Computed values

HfZrO₄ (#2), Fᵢ, ordered compound, μi set to the pure elements by r2SCAN with HSE06 band edges (remark: a lower state may be missing; not checked against measurements) => defect formation energy E^f for a mid-gap Fermi level -1.47 eV, energetically most favorable charge state, Fermi level halfway between VBM and CBM -1 e
zinc-blende SiC, Ni_{Si}, Δμi = 0 for all elements, relative to the elemental phases by r2SCAN with HSE06 band edges (remark: not checked against measurements) => defect formation energy E^f for a mid-gap Fermi level 4.37 eV, energetically most favorable charge state, Fermi level halfway between VBM and CBM 0.00 e
zinc-blende GeSi (F-43m), K on Ge's site, with the pure elements as reservoirs by HSE06 hybrid DFT (remark: not converged with the cell's size; not checked against measurements) => defect formation energy E^f for a mid-gap Fermi level 5.08 eV, energetically most favorable charge state, Fermi level halfway between VBM and CBM -1 e, defect formation energy at the valence band maximum (q = -1) 5.63 eV
YAl₃N₄ (#8), Fᵢ, ordered compound, μi set to the pure elements by HSE06 hybrid DFT (remark: a lower state may be missing; not checked against measurements) => defect formation energy E^f for a mid-gap Fermi level -2.37 eV, energetically most favorable charge state, Fermi level halfway between VBM and CBM -1 e, defect formation energy at the valence band maximum (q = -1) -0.50 eV